{"formula": "amorphous oxide with a metal composition of In:Ga:Zn = 1:1:2", "case": "Ga atom (bonded to 5 O; 3.63 Å from the defect) at interstitial H (charge -1; as a hydroxyl; nearest metals Zn at 2.5 Å, In at 2.6 Å, Zn at 2.6 Å, Zn at 2.9 Å and Zn at 3.0 Å)", "xc": "r2SCAN", "remark": "not checked against measurements; a learned potential made the glass; it may ionize in a larger cell; metals trap two of the electrons, and in HSE06 such forms are almost never as stable as charge +1; includes a lasting rearrangement of the glass; without the cell's charged background, about 0.2 eV higher per unit of positive charge; with the core hole its sign may differ", "initial-state chemical shift of the Ga 1s binding energy from its mean in the defect-free film [eV]": -0.34, "initial-state contribution to the Ga 1s binding energy shift, referenced to the same atom with no defect present [eV]": 0.00}
{"formula": "Σ5 (310)[001] symmetric tilt coincidence-site-lattice boundary in CsCl-type RhAl with P occupying the Al site", "case": "segregation site: most compressed Al, boundary area per solute atom = 0.84 nm²", "xc": "r2SCAN", "remark": "not checked against measurements", "energy of the segregated solute minus that of the solute on a substitutional site in bulk RhAl [eV]": -1.07}
{"formula": "InGaZnO4", "sg": "P2/m, no. 10", "case": "Hf–Li defect pair (Hf_In–Li_Zn), chemically ordered cations, lowest-energy relaxed structure in each charge state", "xc": "HSE06", "remark": "the pair may not be bound; the supercell may bias an open shell's anisotropy; a charge isn't stable at this strain; not checked against measurements", "(+2/+1) charge transition level above the VBM at +2% biaxial strain in the (001) plane [eV]": -0.051}
{"formula": "bare NiAl(110) surface", "case": "surface Ni atom (bonded to 6 Al and 4 Ni, and to C of the adsorbate; level with the adsorbate-free surface's top heavy atom) beside intact adsorbed MgCp2, adsorbed at a surface density of 1.08 × 10¹⁴ per cm²", "xc": "r²SCAN+rVV10", "remark": "partly dissociated, with a bond stretched by over 18%", "shortest Ni-Al bond distance [angstrom]": 2.47, "maximum Ni–Al bond length [angstrom]": 2.53, "shortest Ni–Ni bond length [angstrom]": 2.84, "longest Ni-Ni bond distance [angstrom]": 2.95, "Ni(surface)-C(adsorbate) bond distance [angstrom]": 2.13}
{"formula": "Sc + Sr system (two neutral atoms in free space)", "case": "unrestricted formalism, lowest electronic state obtained", "xc": "scalar-relativistic LDA", "remark": "unlike r2SCAN's", "N_α − N_β at R = 0.7 Å": 1, "N_α − N_β at R = 0.8 Å": 1, "N_α − N_β at R = 2.6 Å": 3, "N_α − N_β at R = 2.8 Å": 3, "N_α − N_β at R = 3 Å": 3}
{"formula": "reaction of Ru(acac)2* with H* to form Ru(acac)* and Hacac* on the Ru(10-11) surface", "case": "Hacac: acetylacetone (enol), acac: acetylacetonate", "xc": "harmonic transition-state theory on rev-vdW-DF2", "remark": "this method missed its lab check on barriers; close to its periodic image, so may depend on the cell's size; only an estimate, as no saddle converged", "log10 of the reverse rate coefficient in s⁻¹ per surface site at 300 °C, for unit coverages of the reacting species": 0.5}
{"formula": "the gas-phase dissociation SbHCl → SbCl + H", "xc": "ωB97M-V//ωB97X-D3(BJ)", "remark": "not checked against measurements", "energy required to break the bond at T = 0 K [eV]": 2.52}
{"formula": "gas-phase dissociative ionization e⁻ + Co(NMe2)2 → Co(NMe2)⁺ + NMe2 + 2 e⁻", "xc": "B2GP-PLYP-D3(BJ)//ωB97X-D3(BJ)", "remark": "not checked against measurements", "thermodynamic energy threshold E_thr at 0 K [eV]": 9.40}
{"formula": "slab of Si(111) whose top-layer atoms are each capped with one H", "case": "etch step (*Si)GeCl3 → *SiCl + GeCl2(g) (GeCl2 leaving), 1.15 nm² surface cell", "xc": "r²SCAN+rVV10", "μ_⊥(TS) − μ_⊥(initial surface) per cell, positive toward the vacuum [e Å]": -0.12, "TS Hirshfeld charge (reacting Si atom) [e]": 0.08, "TS Hirshfeld charge (reacting Ge atom) [e]": 0.26, "TS Hirshfeld charge (reacting Cl atom) [e]": -0.08, "post-reaction outward dipole of the simulation cell minus that of the pre-reaction surface (any gas-phase product excluded) [e Å]": 0.29}
{"formula": "Si(GeH3)(OH)2-GeH3 + HF2⁻ + NH4⁺ reaction (aqueous, Si-Ge cleavage, SiGe cluster model)", "case": "microsolvated by 3 additional H2O, c(preassociated etchant) = 1 mol/L, associative path", "xc": "ωB97M-V/C-PCM//B3LYP-D4", "remark": "this method missed its lab check; the change with temperature is unreliable; ωB97M-V's barriers for Ge and SiGe are far above those from measured etch rates", "log10 k (Eyring, per bond, k in s⁻¹, 80 °C, 1 M preassociated etchant)": 4.0}
{"formula": "CH3O-covered N-terminated ε-TaN(10-11) surface", "case": "surface cell area 1.12 nm²", "xc": "rev-vdW-DF2", "remark": "not checked against measurements", "average formation energy per adsorbate at a coverage of 8.9 nm⁻², relative to gas-phase CH4, H2O and H2 [eV]": -0.50, "average formation energy per adsorbate at a coverage of 10.7 nm⁻², relative to gas-phase CH4, H2O and H2 [eV]": -0.18}
{"formula": "B-Ta2O5", "sg": "C2/c", "case": "interstitial Pt", "xc": "G₀W₀@r²SCAN + r²SCAN relaxation energies", "remark": "a lower state may be missing; spin-orbit coupling matters here, and is left out; less sure for a partly filled d or f shell; an unsure finite-size correction; the carriers may be the host's own; a charge may not be stable; the host's gap is unsure; not converged with the cell's size; not checked against measurements", "trap level E_t − E_v (5+/4+) [eV]": 0.18}
{"formula": "Cu2O(100) with 5.6 bridging OH per nm² (a model of copper's native oxide)", "case": "reaction HfCl4 → HfCl3* + Cl* at a full inhibitor layer of butylphosphonic acid (bound by BuPO3H2 + OH* → PC4H10O3* + H2O; 5.6 per nm²), 1.43 nm² cell, gas at 10 Pa", "xc": "transition-state theory on rev-vdW-DF2//r²SCAN+rVV10", "remark": "not checked against measurements; a surface atom is drawn up, over an unknown barrier; from a constrained structure, not a true saddle; the final products' energy is unknown; with estimated vibrations", "log10 of the net rate per site in s⁻¹ at 150 °C, ignoring competing reactions": -71.3, "log10 of the net rate per site in s⁻¹ at 250 °C, ignoring competing reactions": -57.7, "log10 of the net rate per site in s⁻¹ at 350 °C, ignoring competing reactions": -48.5}
{"formula": "clean (110) facet of W", "case": "reaction Hf(OtBu)4 → Hf(OtBu)3* + OtBu* (Hf(OtBu)4 = tetrakis(tert-butoxo)hafnium) at a full inhibitor layer of butanal (bound by butanal → C4H7O* + ½ H2; 4.0 per nm²), less one molecule per cell,, 1.48 nm² supercell, gas pressure 10 Pa", "xc": "transition-state theory on r²SCAN+rVV10", "remark": "not checked against measurements; from a constrained structure, not a true saddle; with estimated vibrations", "log10 of the net rate per site in s⁻¹ at 150 °C, ignoring competing reactions": -26.2, "log10 of the net rate per site in s⁻¹ at 250 °C, ignoring competing reactions": -22.6, "log10 of the net rate per site in s⁻¹ at 350 °C, ignoring competing reactions": -20.6}
{"formula": "4H-SiC", "sg": "P63mc", "case": "Ga on Si's site next to a vacancy of C, on the hexagonal site of Si and the quasi-cubic site of C, net spin 1 μB at charge 0 and 0 μB at charge -1, in a metastable form at charge 0", "xc": "DD-r²SCAN", "remark": "a lower electronic state was found; such values missed their lab check", "vertical transition energy for radiative electron capture, initial charge state 0 [eV]": 0.22, "vertical absorption energy for exciting an electron from the defect at charge -1 to the conduction band [eV]": 1.50, "classical (Franck-Condon) emission energy for radiative hole capture at charge -1 [eV]": 2.00, "Franck-Condon photoionization energy for hole release from charge 0 [eV]": 3.28}
{"formula": "dissociative electron ionisation of isolated B(GeH3)Cl2 (products: BCl2, GeH3⁺, 2 e⁻)", "xc": "PBE0-D3(BJ)//ωB97X-D3(BJ)", "remark": "not checked against measurements", "thermodynamic energy threshold E_thr at 0 K [eV]": 11.38}
{"formula": "amorphous Si3N4 with an amorphous Al2O3 overlayer", "case": "Al atom (bonded to 5 O at 1.82 to 1.92 Å; 4.6 Å into the amorphous Al2O3 from the interface) in a stack", "xc": "HSE06", "remark": "one small model of the interface", "ground-state IAO charge of Al [e]": 1.31}
{"formula": "1T-HfS2", "sg": "P-3m1", "case": "P on S's site", "xc": "DD-RSH-CAM", "remark": "this method missed its lab check", "trap level E_t − E_v (0/-) [eV]": 0.67, "trap depth E_c − E_t (0/-) [eV]": 1.37}
{"formula": "amorphous SiBCN with 8 at.% H (Si28B24N54C8H10 model)", "case": "reaction B-C + NH3 → B-NH2 + H-C of one molecule with one B-C bond, lowest value found among bonds of this type", "xc": "r²SCAN+rVV10", "remark": "barely checked against measurements; the glass is a bond-switching model; this glass's gap and easiest reactions may be those of defects; probably about 0.2 eV too low, to judge by coupled cluster on molecules", "transition state energy E_TS (referenced to the free gas and pristine glass) [eV]": -0.25}
{"formula": "O + Xe system (two neutral atoms in free space)", "case": "unrestricted formalism, lowest electronic state obtained", "xc": "scalar-relativistic r²SCAN", "expectation value of the S² operator with the atoms 1.8 Å apart": 0.00, "expectation value of the S² operator with the atoms 2 Å apart": 0.00, "expectation value of the S² operator with the atoms 2.2 Å apart": 2.01, "expectation value of the S² operator with the atoms 2.4 Å apart": 2.01, "expectation value of the S² operator with the atoms 2.6 Å apart": 2.01, "expectation value of the S² operator with the atoms 2.8 Å apart": 2.01}
{"formula": "[Ce(C2O4)(H2O)6]2+ (solvent: water)", "case": "square antiprismatic, singlet, ligand bound by 2 carboxyl O; ligand, in any protonation state: oxalate", "xc": "ωB97M-V/SMD//B3LYP-D4 with no outer waters", "IAO net charge q(Ce) [e]": 1.55, "intrinsic atomic orbital charge on the oxalate ligand [e]": -1.00, "average net charge per water ligand from IAO population analysis [e]": 0.24, "highest IAO charge on any H atom [e]": 0.443}
{"formula": "aqueous [Cu(C2O4)2(H2O)]²⁻", "case": "square pyramidal, doublet, ligand bound by 4 carboxyl O; ligand, in any protonation state: oxalate", "xc": "B3LYP-D4/C-PCM with no outer waters", "r(O–H) for the most positive H [angstrom]": 0.970, "E_ZPE [kJ mol⁻¹]": 198.9, "coordination number of copper": 5}
{"formula": "gaseous CoCl⁺", "case": "quartet, cation of: cobalt monochloride", "xc": "ωB97X-D3(BJ)", "Co–Cl distance [angstrom]": 2.043}
{"formula": "a-In-Zn-O (cation ratio In:Zn = 1:3)", "case": "Zn atom (bonded to 4 O at 1.94 to 2.03 Å), sample 3, generated by quenching, no defect introduced", "xc": "r²SCAN with semicore states", "remark": "such values missed their lab check; a learned potential made the glass", "C_Q(⁶⁷Zn) [MHz]": 35.9}